| Crystal | Symmetry | Method | Minimum Ag–Ag interatomic distance [Å] | Minimum Au–In interatomic distance [Å] |
|---|---|---|---|---|
| InAuAg4 | C2/m | r²SCAN | 2.87 | 2.90 |